O at an interstitial site near the interface between (001)-oriented bixbyite In2O3 and an amorphous Al2O3 overlayer, 7.5 Å into the bixbyite In2O3 from interface 1, bonded to 1 In + 2 O at charge +2, bonded to 4 In at charge -2 by hybrid DFT (HSE06) (remark: one site in one model; this method missed its lab check) -> E_V-referenced ε(+1/0) of bixbyite In2O3 1.12 eV, transition level below conduction band of bixbyite In2O3 (+1/0) 1.48 eV, E(+1/0) − E_V, with E_V of amorphous Al2O3 1.21 eV, energy from the +1/0 transition level up to the amorphous Al2O3 CBM 4.22 eV